{"formula": "monoclinic Sr3Al2As4", "sg": "C2/c", "xc": "r2SCAN+rVV10", "E_form [eV/atom]": -1.17}
{"formula": "TiN(100) [Fm-3m]/TiPtSn(100) [F-43m] interface, coincidence cell 2", "xc": "r2SCAN+rVV10", "shortest interatomic distance across the interface [Å]": 2.02, "interfacial dipole energy [eV]": -1.44}